{"formula": "orthorhombic ZrGe", "sg": "Cmcm", "xc": "r2SCAN+rVV10", "D_calc [g/cm3]": 7.31, "cohesive energy E_c [eV atom⁻¹]": 5.92, "N(E_F) [per eV per atom]": 0.29}